{"formula": "Ru(0001), with a quarter layer of O in hcp hollows (2×2)", "case": "surface Ru atom (bonded to O and 9 Ru, and to Zn of the adsorbate; 1.1 Å below the adsorbate-free surface's top heavy atom; one of 3 alike) beside the adsorbed product of the step ZnEt2 → ZnEt* + Et*, coverage 0.99 per nm²", "xc": "PBEsol ΔSCF on r2SCAN+rVV10 geometries", "remark": "its lab check passed, but had no case like this; the product may have lower forms", "core-level Ru 3d5/2 binding energy (from the Fermi level, calibrated to one measured line) [eV]": 280.01, "core-level Ru 3d5/2 binding-energy shift (relative to the substrate's own line) [eV]": 0.01}
{"formula": "bare RuAl(110)", "case": "surface Ru atom (bonded to 6 Al and 4 Ru, and to 2 C of the adsorbate; 0.1 Å above the adsorbate-free surface's top heavy atom; one of 2 alike) beside intact adsorbed HfCp(NMe2)3, coverage 1.00 per nm²", "xc": "RPBE ΔSCF on r2SCAN+rVV10 geometries", "remark": "its lab check passed, but had no case like this; partly dissociated, with a bond stretched by over 18%; its calibration, in a metal, may not carry over; at best metastable, as a reacted form is lower", "core-level Ru 3d5/2 binding energy (from the Fermi level, calibrated to one measured line) [eV]": 278.95}